Task: estimate the r2SCAN+rVV10//rev-vdW-DF2 result for an adlayer of NH2 on Ir(100) (1.19 nm² cell) (remark: the surface itself rearranges; a forced packing, past saturation).
Answer: adsorbate formation energy averaged over the layer, 14.3 nm⁻², with chemical potentials set by NH<sub>3</sub>(g) and H<sub>2</sub>(g) -0.03 eV